Compound & Symmetry & Functional & Remark & Calculated band gap [eV] \\
\hline
BiSb3SiTe3 & #12 & HSE06 hybrid DFT & without spin-orbit coupling & 0.00 \\